Simulation summary

Formula, Symmetry, Method, Remark, Result
Ti2Fe4O9, P-3, r2SCAN meta-GGA, the magnetic order is undecided, largest site-resolved magnetic moment 3.71 μB; saturation magnetisation μ_0M_s 0.61 T; energy gain of the FM state over the most stable alternative spin configuration -128 meV per magnetic atom
Mn4ZrYGe4, P4/mmm, r2SCAN meta-GGA, -, largest site-resolved magnetic moment 3.42 μB; saturation magnetisation μ_0M_s 0.00 T; magnitude of the spin polarization at the Fermi level 0.00 %; energy gain of the FM state over the most stable alternative spin configuration -33 meV per magnetic atom
Nb7RuLi24O28, P1, r2SCAN meta-GGA, the magnetic order is undecided, largest site-resolved magnetic moment 0.21 μB; saturation magnetisation μ_0M_s 0.02 T; energy gain of the FM state over the most stable alternative spin configuration 0.0 meV per magnetic atom
TaSn3Hf12O32, P1, r2SCAN0, the magnetic order is undecided, largest site-resolved magnetic moment 0.37 μB; saturation magnetisation μ_0M_s 0.02 T
AlFe3Lu2, R-3m, r2SCAN meta-GGA, -, largest site-resolved magnetic moment 2.48 μB; saturation magnetisation μ_0M_s 0.00 T; magnitude of the spin polarization at the Fermi level 0.00 %; energy gain of the FM state over the most stable alternative spin configuration -59 meV per magnetic atom
Sc2Fe3Os, P63/mmc, r2SCAN meta-GGA, -, largest site-resolved magnetic moment 2.60 μB; saturation magnetisation μ_0M_s 0.79 T; magnitude of the spin polarization at the Fermi level 1 %; energy gain of the FM state over the most stable alternative spin configuration 28 meV per magnetic atom
Ag16OsTa15O48, R-3, r2SCAN meta-GGA, -, largest site-resolved magnetic moment 1.28 μB; saturation magnetisation μ_0M_s 0.00 T; energy gain of the FM state over the most stable alternative spin configuration -6 meV per magnetic atom
Gd2Sb, I4/mmm, r2SCAN+rVV10, -, largest site-resolved magnetic moment 7.62 μB; saturation magnetisation μ_0M_s 2.17 T; magnitude of the spin polarization at the Fermi level 9 %; energy gain of the FM state over the most stable alternative spin configuration 65 meV per magnetic atom
MnVOF5·4H2O, P21, r2SCAN+U+rVV10, the magnetic order is undecided, largest site-resolved magnetic moment 4.09 μB; saturation magnetisation μ_0M_s 0.00 T; energy gain of the FM state over the most stable alternative spin configuration -1 meV per magnetic atom
strontium molybdate(IV) (SrMoO3), Imma, r2SCAN meta-GGA, -, largest site-resolved magnetic moment 0.80 μB; saturation magnetisation μ_0M_s 0.00 T; magnitude of the spin polarization at the Fermi level 0.00 %; energy gain of the FM state over the most stable alternative spin configuration -109 meV per magnetic atom
Ni12SiAs3, P4/mmm, r2SCAN meta-GGA, the magnetic order is undecided, largest site-resolved magnetic moment 0.20 μB; saturation magnetisation μ_0M_s 0.06 T; magnitude of the spin polarization at the Fermi level 17 %; energy gain of the FM state over the most stable alternative spin configuration 0.0 meV per magnetic atom
TiCr3Li2O8, C2/m, HSE06 hybrid DFT, -, largest site-resolved magnetic moment 2.45 μB; saturation magnetisation μ_0M_s 0.00 T; energy gain of the FM state over the most stable alternative spin configuration -1 meV per magnetic atom